First-principles data

When the (001) face of Mo1 Si6 W2 (space group Fmmm, No. 69) (film thickness 6.8 Å) is calculated with DFT-PBEsol, the vacuum work function is 4.40 eV.
We ran DFT (LDA) on a (0001) film of Ag (about 7 Å thick, with Cu for the outermost Ag) and found that its vacuum work function is 4.59 eV.